Simulation summary

* mono-F-terminated Si(100)-(2×1) (one F bonded to each dimer atom), etch step (*Si)2(*SiF)Si• + PF5(g) → (*Si)2(*SiF)SiF + PF4(g) (the dangling bond taking F from PF5), 1.18 nm^2 surface supercell: rev-vdW-DF2//r2SCAN+rVV10 (remark: not checked against measurements; includes a rearrangement after desorption; its electronic state is in doubt) reaction energy of the product desorption step -0.61 eV
* 4H-silicon carbide in P6₃mc, No. 186, carbon-on-silicon antisite defect paired with a vacant silicon site (C_Si–Va_Si), 4H phase, net charge -2, total spin 1, silicon h site and silicon k site, approximate point group C1: HSE06 (remark: such values missed their lab check; not corrected for spin contamination; D's sign means little) ZFS parameter D (spin-spin only) 2402 MHz, magnitude of the zero-field splitting parameter E (spin-spin contribution only) 793 MHz
* alpha-cristobalite SiO₂ (101) surface, single silanol coverage 4.9 /nm², reaction O-Hf(NEtMe)3* + NH3 → O-Hf(NH2)(NEtMe)2* + HNEtMe (co-reactant's ligand exchange; following O-H* + Hf(NEtMe)4 → O-Hf(NEtMe)3* + HNEtMe; the grafted Hf is bonded to one O and one OH of the surface), periodic surface cell, 1.63 nm²: r2SCAN+rVV10 (remark: this method missed its lab check on barriers; a barrierless path may exist; a lower path may exist; other bonds change too) activation barrier relative to the adsorbed state 1.15 eV, ΔE‡ measured from the infinitely separated reactants 0.36 eV, barrier for the back reaction of the adsorbed products 0.99 eV
* zinc-blende InP in F-43m, vacancy of P next to interstitial H, charge +2: r2SCAN (remark: such values missed their lab check, which had only other elements; one k-point can split like atoms by about 0.3 eV) initial-state ΔBE(In 3d) vs. defect-free crystal (single atom at r = 2.1 Å from defect center) 0.52 eV, initial-state In 3d core-level shift (CLS) in binding energy vs. pristine bulk, mean over 2 atoms 3.0 Å from the defect centre 1.12 eV, initial-state ΔBE(In 3d) vs. defect-free crystal (single atom at r = 3.1 Å from defect center) 1.14 eV, initial-state P 2p core-level shift (CLS) in binding energy vs. pristine bulk, mean over 3 atoms 3.9 Å from the defect centre 0.40 eV, initial-state P 2p core-level shift (CLS) in binding energy vs. pristine bulk, mean over 5 atoms 4.2 Å from the defect centre 0.60 eV, initial-state P 2p core-level shift (CLS) in binding energy vs. pristine bulk, mean over 3 atoms 4.4 Å from the defect centre 0.65 eV
* MFM capacitor of tetragonal (P4mm) BaTiO₃ (001) with its Rh-terminated RhAl(001) top and bottom electrodes shorted, 17 cation layers, BaO-terminated, CsCl-type RhAl strained to match the film, abrupt interfaces, single domain: r2SCAN+rVV10 (remark: the same calculation in HSE06 missed its lab check; the electrode is strained by up to 5.7%) electron injection barrier at the electrode from which the polarization points away 0.42 eV, electron barrier Φ_e at the interface with positive bound polarization charge 0.47 eV, hole injection barrier at the electrode from which the polarization points away 1.80 eV, hole barrier height for polarization directed toward the interface 1.76 eV
* gas-phase ion-pair formation e⁻ + Cu(acac)2 → Cu(acac)⁺ + acac⁻ + e⁻, acac: acetylacetonato: PBE0-D3(BJ)//ωB97X-D3(BJ) (remark: not checked against measurements) thermochemical threshold E_th(0 K) 7.96 eV
* 1,3-butadiene adsorbed on bare Cu(111), molecular adsorbate, areal density 1.14 nm⁻²: r2SCAN+rVV10 energy cost of deforming the surface to its adsorbed geometry 0.16 eV, adsorbate contribution to the deformation energy 0.40 eV, interaction energy of the deformed adsorbate and surface -1.68 eV, adsorption energy contribution from nonlocal vdW correlation -0.47 eV
* the gas-phase ion-pair formation e⁻ + Mg(SiH3)2 → Mg(SiH3)⁺ + SiH3⁻ + e⁻: ωB97M-V//ωB97X-D3(BJ) (remark: not checked against measurements) thermochemical threshold E_th(0 K) 7.48 eV
* clean (0001) surface of ruthenium, reacted COS (split into CO (on Ru) and S (on Ru)), adsorbed at a surface density of 0.99 × 10¹⁴ per cm²: r2SCAN on r2SCAN+rVV10 geometries (remark: other products may be lower) surface work function in the presence of the adsorbate 5.32 eV
* non-crystalline InGaZnO₄ formed by cooling at 270 kelvin per picosecond, O atom (bonded to 1 In, 1 Ga and 1 Zn; 3.72 Å from the defect) at an O vacancy (charge 0; the missing O was bonded to 1 In, 1 Ga and 2 Zn; nearest metals Ga at 1.5 Å, Zn at 1.8 Å, In at 2.3 Å, Zn at 2.6 Å and Ga at 3.4 Å): LAK on r2SCAN geometries (remark: such values missed their lab check; a learned potential made the glass; the structure isn't a minimum in HSE06; includes a lasting rearrangement of the glass) ¹⁷O C_Q 4.49 MHz
* TiNiSi-type LaPtSn, after r2SCAN structural relaxation, unit cell with b < a < c: PBEsol + Boltzmann transport with a constant mean free path (remark: the same calculation in r2SCAN missed its lab check; the mean Hall coefficient's sign depends on the scattering that is assumed; so anisotropic that a polycrystal's value can lie far from the mean) low-field Hall coefficient R_0 for H ∥ a at T = 295 K 3.56 ×10⁻¹⁰ m³/C, low-field Hall coefficient R_0 for H ∥ b at T = 295 K -6.44 ×10⁻¹⁰ m³/C, ordinary part of the weak-field Hall coefficient at 295 K for H//c (R_H < 0 if electron-like) 3.01 ×10⁻¹⁰ m³/C, ordinary Hall effect (OHE) coefficient averaged over orientations at 295 K (weak field, negative for electrons) 0.043 ×10⁻¹⁰ m³/C
* single K atom on S-deficient freestanding monolayer 1T-ZrS₂, with a closest pair of S atoms removed from the top and bottom surfaces: RPBE on r2SCAN+rVV10 geometries (remark: the same calculation in r2SCAN+rVV10 missed its lab check; includes a lasting relaxation of the sheet; the empty opening is metastable) binding energy at the global-minimum site with respect to the free atom, positive if bound 2.59 eV, transition-state energy for penetration relative to the free atom -0.02 eV, relative energy of the deepest site (zero: adatom on pristine sheet) -0.05 eV, ΔE_TS for passing through the sheet (ref. adatom on pristine sheet) 2.53 eV
* gas-phase dissociative ionization e⁻ + TaCl3(OtBu) → TaCl3⁺ + OtBu + 2 e⁻: ωB97M-V//ωB97X-D3(BJ) (remark: not checked against measurements) thermochemical threshold E_th(0 K) 12.31 eV
* a-InGaZnO (In:Ga:Zn = 3:1:2), In atom (neighbours O at 1.99, 2.15, 2.16, 2.17 and 2.24 Å; nearest metal Ga at 2.98 Å), sample 1, generated by quenching, no defect introduced: LAK ΔSCF on r2SCAN geometries (remark: not checked against measurements; a learned potential made the glass) core-electron binding energy shift ΔCEBE of In 3d from the In mean in the defect-free film 0.25 eV
* Si(SiH₃)₃–Br + H₃PO₄ reaction in water (Si–Br cleavage, cluster model of Si following a halogen etch), associative attack at 1 molar etchant, with 3 more water molecules included explicitly: ωB97M-V/SMD//B3LYP-D4 (remark: this method missed its lab check; the change with temperature is unreliable; rough, as its top isn't a saddle) free energy of activation ΔG_act (80 °C, max. rise from reactants or any prior minimum) 60.2 kJ mol⁻¹, log₁₀(k_TST/s⁻¹) per bond (80 °C, [etchant] = 1 M) 4.0, free energy of activation ΔG_act (160 °C, max. rise from reactants or any prior minimum) 75.7 kJ mol⁻¹, log₁₀(k_TST/s⁻¹) per bond (160 °C, [etchant] = 1 M) 3.8
* clean (110) surface of tungsten, surface W atom (bonded to H and 10 W, and to C and Al of the adsorbate; 0.1 Å above the adsorbate-free surface's top heavy atom) beside reacted AlMe3 (split into CH3Al (on W) and 2 × CH3 (on W)), adsorbed at a surface density of 0.88 × 10¹⁴ per cm²: RPBE ΔSCF on r2SCAN+rVV10 geometries (remark: its lab check passed, but had no case like this; other products may be lower) W 4f7/2 binding energy (referenced to the Fermi level, calibrated to one measured line) 31.34 eV, binding energy offset of the tungsten 4f7/2 photoemission peak from the substrate's own peak -0.06 eV
* Σ25(710) symmetric tilt grain boundary about the [001] axis in body-centered cubic tantalum: PBEsol (remark: the same calculation in r2SCAN missed its lab check) grain-boundary energy, γ_GB 1.190 J/m2
* single Sc atom on defective monolayer h-BN (divacancy, free-standing), adsorbed state, relaxed: r2SCAN+rVV10 Bader charge of Sc 1.71 e, Hirshfeld spin population of Sc, N↑ − N↓ 0.34 μB, total spin magnetic moment 1 μB, d_min(Sc–N) 1.96 Å, d_min(Sc–B) 2.47 Å
* initially bare TiN(100), after replacing 5.6 N per nm² by 3 Cl each, reaction N(surface) + 3/2 Cl2(g) → 3 Cl(surface) + 1/2 N2(g), 0.71 nm^2 surface supercell: rev-vdW-DF2//r2SCAN+rVV10 (remark: not checked against measurements; a rebuilt layer, which a real surface needn't reach) cumulative average reaction energy up to this coverage, starting from zero -3.59 eV
* second transition state for Si-N bond cleavage in the silicon nitride cluster model SiF₃-NHSiH₃ by HCl in water, 3 further explicit waters, etchant at 1 mol/L, its parts already together, associative path; at this point: 2 H transfers: ωB97M-V/SMD//B3LYP-D4 Si-N WBO (bond to leaving group) 0.65, q_IAO(central Si) 2.02 e, net atomic charge of the leaving N from IAO population analysis -1.09 e
* β-Si₃N₄(0001) (6.0 NH₂/nm², 6.0 NH/nm²), Cl atom (in C3H7Cl2Si; bonded to Si; one of 2 alike) of the adsorbed product of the step N-H* + Si(nPr)Cl3 → N-Si(nPr)Cl2* + HCl, adsorbed at a surface density of 0.67 × 10¹⁴ per cm²: r2SCAN ΔSCF on r2SCAN+rVV10 geometries (remark: not checked against measurements; the product may have lower forms) core-level Cl 2p3/2 binding-energy shift (relative to Cl bonded to Si in gaseous Si(nPr)Cl3) -2.17 eV, initial-state part of the Cl 2p3/2 shift (relative to Cl bonded to Si in gaseous Si(nPr)Cl3) -1.15 eV, final-state (screening) part of the Cl 2p3/2 shift (relative to Cl bonded to Si in gaseous Si(nPr)Cl3) -1.02 eV
* alpha-Al2O3 in R-3c, interstitial C, net spin 0 μB at charge +4 and 1 μB at charge +3, in a metastable form at charge +4: DD-r2SCAN (remark: the same atoms are lower as another defect; an unsure charge correction; such values missed their lab check) lattice relaxation energy in charge state +4, starting from the relaxed structure of charge state +3 2.28 eV, electron–phonon coupling strength (Huang–Rhys factor) in charge state +4, from the geometry of charge state +3 30, energy of the effective phonon mode at charge +4, 1D configuration coordinate for the +4/+3 transition 72 meV, lattice relaxation energy in charge state +3, starting from the relaxed structure of charge state +4 2.48 eV, electron–phonon coupling strength (Huang–Rhys factor) in charge state +3, from the geometry of charge state +4 30, energy of the effective phonon mode at charge +3, 1D configuration coordinate for the +4/+3 transition 80 meV
* clean (111) surface of platinum, surface Pt atom (bonded to 9 Pt, and to Ru of the adsorbate; 0.2 Å above the adsorbate-free surface's top heavy atom) beside the adsorbed product of the step RuCp2 → C10H9Ru* + H* (RuCp2 dissociates at a C-H bond of a ring), adsorbed at a surface density of 0.94 × 10¹⁴ per cm²: r2SCAN ΔSCF on r2SCAN+rVV10 geometries (remark: its lab check passed, but had no case like this; the program warned about the relaxation's electronic state; the product may have lower forms) Pt 4f7/2 binding energy (referenced to the Fermi level, calibrated to one measured line) 70.86 eV, binding energy offset of the platinum 4f7/2 photoemission peak from the substrate's own peak -0.20 eV, initial-state contribution to the Pt 4f7/2 core-level shift relative to the substrate peak -0.33 eV, Pt 4f7/2 final-state shift vs. the substrate line 0.13 eV
* pair of neutral Cu and Rb atoms in vacuum, most stable electronic state found, E = 0 for the dissociated atoms: scalar-relativistic MP2 (remark: not checked against measurements) two-body interaction energy at 1.4 Å separation 18.13 eV, two-body interaction energy at 1.5 Å separation 11.45 eV, two-body interaction energy at 1.6 Å separation 7.192 eV, two-body interaction energy at 1.8 Å separation 2.712 eV, two-body interaction energy at 2 Å separation 0.730 eV, two-body interaction energy at 2.2 Å separation -0.296 eV
* tetragonal barium titanate, germanium at the barium position (Ge_Ba): HSE06 (remark: the perfect host is probably unstable at 0 K; a charge may not be stable; the host's gap is unsure) double donor level (+2/+1) above E_v 1.81 eV, double donor level (+2/+1) below E_c 1.56 eV, donor level (+1/0) above E_v 1.83 eV, donor level (+1/0) below E_c 1.54 eV
* wurtzite AlN in P63mc, Pt on Al's site: r2SCAN with HSE06 band edges (remark: spin-orbit coupling matters here, and is left out; less sure for a partly filled d or f shell; a charge may not be stable; an unsure finite-size correction; the host's gap may be too narrow) triple donor level (+3/+2) above E_v 0.15 eV, triple donor level (+3/+2) below E_c 5.45 eV
* amorphous In-Ga mixed oxide with a molar In-to-Ga ratio of 1:5, O vacancy (charge +1; the missing O was bonded to 1 In and 2 Ga; nearest metals Ga at 1.5 Å, Ga at 2.5 Å, In at 2.6 Å, In at 3.4 Å and Ga at 3.6 Å): HSE06 on r2SCAN geometries (remark: not checked against measurements; a learned potential made the glass; this form is never the stable one in HSE06) square root of the second central moment of the full EPR spectrum due to In, Ga and H hyperfine interactions 135.3 mT, second-moment width √M_2 of the full In, Ga and H ESR hyperfine envelope omitting the nucleus with the largest share of M_2 17.4 mT, effective fraction of the ~180-atom cell over which the spin is delocalised (participation ratio) 0.021
* gas-phase reaction AsH2(iPr) → AsH2 + iPr: a collision-limit estimate on r2SCAN-D4//PBE0-D3(BJ) (remark: not checked against measurements) log10 of the upper limit to the high-pressure-limit rate constant (s⁻¹) at 200 °C -5.2, log10 of the upper limit to the high-pressure-limit rate constant (s⁻¹) at 300 °C -1.0, log10 of the upper limit to the high-pressure-limit rate constant (s⁻¹) at 400 °C 1.9
* gas-phase formation of MoO₂(SiCl₃)F and HF from MoO₂F₂ and SiHCl₃ by silylation: ωB97X-D3(BJ) (remark: a species has a lower, rearranged form) ΔS_rxn at 298 K and 1 bar -8.7 J/(mol K), vibrational zero-point term in Δ_rH -3.1 kJ mol⁻¹
* HBr_ads on molybdenum (110): optB88-vdW//rev-vdW-DF2 (remark: the same calculation in rev-vdW-DF2 missed its lab check on binding energies) adsorption Gibbs free energy ΔG_ads(T, p) at T = 200 °C and p = 10 Pa, harmonic approximation 0.55 eV, adsorption Gibbs free energy ΔG_ads(T, p) at T = 300 °C and p = 10 Pa, harmonic approximation 0.76 eV, adsorption Gibbs free energy ΔG_ads(T, p) at T = 400 °C and p = 10 Pa, harmonic approximation 0.98 eV
* a free-standing (110) film of 8 cation layers cut from tetragonal (P42/nmc) HfO2, indexed on a 3.6 × 3.6 × 5.2 Å cell, bare: HSE06 on r2SCAN+rVV10 geometries (remark: not checked against measurements; it may have no barrier to the lower form; only metastable; the k-mesh can miss a band edge) electron affinity from the bulk CBM, averaged over both surfaces 2.70 eV
* anatase polymorph of TiO₂, (100) film at +0.5% biaxial strain, space group Imma, the ideal anatase cell's axes: PBEsol (remark: not checked against measurements) cell parameter a 3.754 Å, cell length b 3.789 Å, c-axis lattice constant 9.600 Å, cell volume divided by the number of formula units 34.13 Å^3